First-principles data

Formula; Symmetry; Method; n-type DOS effective mass [m₀]; Nc at 300 K [cm⁻³]; Splitting between the lowest and second-lowest conduction bands [eV]; Hole effective mass mp* [m₀]; Effective hole mass for density of states calculations [m₀]; Effective DOS Nv (T = 300 K) [cm⁻³]
monoclinic K2Na2ThO4; C2/m; r²SCAN; 0.65; 1.3e+19; 2.47; 7.3; 14; 1.4e+21